Co5Pt4, (110)-oriented slab, thickness ≈ 11 Å, indexed as {100} in the underlying cubic cell by DFT (r2SCAN) → work function φ 5.03 eV
GaAl5As5Sb (P3m1), neutral As vacancy (site 2 of 5), 48-atom cell, from the pure elements by GAM (remark: doubtful) → E_f 2.63 eV
V3C2Si (P6_3/mmc) by r2SCAN+SOC → density of electronic states g(E) within roughly 0.4 eV on either side of the Fermi level 0.665 states/eV per atom
MgZnSSe (R3m) by DFT (r2SCAN) → formation energy per atom -1.24 eV/atom
Zr6CuAs2, (10-10)-oriented slab, roughly 13 angstroms thick, using the ordered phase's crystallographic axes, outermost zirconium atoms replaced by titanium by DFT (r2SCAN) → density of electronic states g(E) within roughly 0.2 eV on either side of the Fermi level 0.756 states/eV per atom, spin polarization near EF 10.21 %, maximum atom-resolved spin moment 1.370 μB
MgNbPd6 (P4/mmm), point defect Sc(Nb), on 1 of 4 sublattice sites by hybrid DFT (HSE06) → ΔE_sub -1.36 eV
PtCu4Ag (C2/m) by DFT-PBEsol → formation energy per atom -0.03 eV/atom
SnBiSbTe4 (P2/m) by LAK (remark: doubtful: it includes the strain energy of another functional's geometry) → formation energy per atom -0.10 eV/atom
Rb4Cd4O2SeS3 (P1) by MACE-MPA-0 (machine-learned potential) → incompressibility 22 GPa
ditantalum silicide (I4/mcm), point defect Ag(Si), on 1 of 8 sublattice sites by DFT (r2SCAN) → density of electronic states g(E) within roughly 0.4 eV on either side of the Fermi level 0.558 states/eV per atom
ZnPS3, point defect Cd(Zn) in a sheet, on 1 of 6 sublattice sites by DFT (LDA) → ionization potential 6.46 eV
Ir3Al4 (R-3m), (0001) surface, 13.5 Å film by DFT-PBEsol → density of electronic states g(E) within roughly 0.2 eV on either side of the Fermi level 0.438 states/eV per atom
V8Co (I4/mmm), neutral Co-on-V antisite (next to 1 Co and 13 V), 27-atom cell, Co-rich by hybrid DFT (HSE06) (remark: doubtful: it includes the strain energy of another functional's geometry) → E_f 0.02 eV
ZnAl3 (P4/mmm), (110) surface, 6.0 Å slab by r2SCAN+D3(BJ)-ATM → density of electronic states g(E) within roughly 0.2 eV on either side of the Fermi level 0.462 states/eV per atom
ScInSe2 (R3m), (11-20) surface, 9.6 Å slab by DFT (r2SCAN) → ionization potential 4.82 eV
Mg2Cd3SeTe4 (R3m), (11-20) surface, 6.8 Å slab by DFT (LDA) → calculated minimum direct band gap 1.764 eV
AgCd2InSe4 (I-42m), Au substituting for Ag, 1 in 4 by mBEEF (remark: doubtful: it includes the strain energy of another functional's geometry) → ΔE_sub 0.68 eV
Sr2GdRuO6 (P2_1/c), point defect V(Ru)^{0}, 40 atoms per supercell by DFT-PBEsol (remark: not the ground state) → mean outward relaxation of the nearest neighbours around the defect 0.192 Å, displacement d_max of the most displaced host atom 0.526 Å
Cr2Ru (Fd-3m), point defect V(Ru)^{0}, in the chromium-rich limit, using a cell of 24 atoms by hybrid DFT (HSE06) (remark: doubtful: it includes the strain energy of another functional's geometry) → E_f 6.15 eV
Tl2CdGeS4 (I-42m) by DFT-PBEsol → effective mass of electrons 0.43 m_0
Fr2CoF6 (Fm-3m), point defect Cs(Fr), x_Cs = 12.5% by hybrid DFT (HSE06) (remark: doubtful: the run may have ended in a false, metastable or unconverged electronic or spin state) → calculated largest energy gap near the Fermi level 3.299 eV, calculated HOMO-LUMO gap 3.299 eV, total spin magnetic moment of the cell 4 μB, maximum atom-resolved spin moment 1.148 μB
MnPt3Sb8 (R-3) by DFT-PBEsol (remark: not the ground state; without LO-TO splitting) → highest optical phonon frequency at Γ 242 cm⁻¹
Ba8Zn3HgO12 (P1) by DFT-PBEsol → alloy formation enthalpy from the C2/c parent compounds Ba2ZnO3 and Ba2HgO3 5.338 meV/atom
Mg2Cd2HgSSe4 (Pm) by DFT-PBEsol → formation energy per atom -0.76 eV/atom
Ga2PAs (P21/m), neutral P vacancy, 32-atom cell, from the pure elements by PET-OMat-S (machine-learned potential) → E_f 2.11 eV
NbWMo2C2 (P2_1) by DFT (r2SCAN) → volume per atom 12.8 Å^3/atom
Cd3Zn3SSe5 (P1), point defect S(i)^{0}, 24-atom supercell, elemental reference states by DFT-PBEsol → E_f 1.43 eV
KOsOCl4 (C2/m) by DFT (r2SCAN) (remark: doubtful) → total magnetic moment per atom 0.14 Bohr magnetons per atom
Ge5Si3C6 (Cm), P substituting for Ge (site 5 of 5), 1 in 20 by DFT-PBEsol (remark: doubtful: it relaxed to a cell whose proportions differ from the given one's by over 8%) → density of electronic states g(E) within roughly 0.4 eV on either side of the Fermi level 0.155 states/eV per atom
Ta2Al (I41/amd), (001) surface, 12.9 Å film by rev-vdW-DF2 (remark: doubtful: it includes the strain energy of another functional's geometry) → γ_surf 2.31 J/m2
CsCNSe (Pnma), (010) surface, 9.5 Å film by DFT (r2SCAN) → average nearest-neighbor distance 1.829 Å, slab thickness d between the centres of the outermost atoms 6.495 Å, shortest nearest-neighbor distance 1.181 Å
SrAu2ZnSn (I-4m2), (100) surface, 6.6 Å slab by DFT (r2SCAN) (remark: doubtful) → density of electronic states g(E) within roughly 0.2 eV on either side of the Fermi level 0.500 states/eV per atom